Calculated properties

Compound, Space group, Theory, r2SCAN mean effective mass m* of the heavier carrier type [m₀]
Li5CdO3, P2/c, "a calculation of effective masses (r²SCAN on HSE06's structure, without spin-orbit coupling)", 1.14